Simulation summary

NaNiO₂ (010) surface (Pmmn), 6.8 Å thick by r2SCAN+rVV10 => largest spin moment on one atom 0.879 μB
Cs₂NaMnH₆ (11-20) surface (P-3m1), 9.3 Å thick by MS0 => largest spin moment on one atom 1.963 μB
Na₂SVO₄F₃ (P-1) by r2SCAN+D3(BJ) => largest spin moment on one atom 1.628 μB
UO₂Br (Cmcm), two-dimensional crystal, 1 monolayer by LDA+U+SOC (remark: doubtful: differences from other cells or methods may come from unequal k-meshes, smearings or other settings) => largest spin moment on one atom 0.455 μB, largest orbital moment on one atom, in size 1.285 μB
SrAl₄O₇ (C2/c), Se_Al center (site 1 of 2), sublattice concentration 1/8 by PBEsol (remark: doubtful: the result may have an error that comes from the set-up or the analysis) => largest spin moment on one atom 0.218 μB
Pt₄Pd₅Zn₄, (110)-cut slab, about 14 Å thick, orientation given in the ordered crystal's axes, with nickel in place of the outermost platinum by r2SCAN (remark: doubtful) => largest spin moment on one atom 1.046 μB
Ba₂PrSbO₆ (R-3) by HSE06 => largest spin moment on one atom 1.893 μB
NiPtO₃ (R-3), F_O center, sublattice concentration 1/24 by r2SCAN+rVV10 (remark: not the ground state) => largest spin moment on one atom 1.647 μB
TlMnSbI₆ (P312), neutral V_I center, 27-atom supercell by SCAN0 => largest spin moment on one atom 4.595 μB
FeIn₂O₄ (I4₁/amd) by HSE06 => largest spin moment on one atom 3.529 μB
MgMnF₄ (010) surface (C2/c), 10.8 Å thick by HSE06 => largest spin moment on one atom 4.451 μB
Li₃CeSb₂ (10-10) surface (P-3m1), 7.9 Å thick by HSE06 => largest spin moment on one atom 1.000 μB